Simulation summary

Compound, Case, Method, Remark, Intrinsic-atomic-orbital (IAO) charge of N (ground state) [e]
SiO₂ over Si₃N₄ (model #2), N atom (bonded to 3 Si at 1.70 to 1.78 Å; 2.5 Å from the defect's centre; 6.6 Å into the amorphous Si3N4 from the interface) at an N dangling bond (backed by two Si) (charge 0; spin moment 1 μB; 5.1 Å into the amorphous Si3N4 from the interface) in a stack, HSE06 hybrid DFT, one small model of the interface, -1.08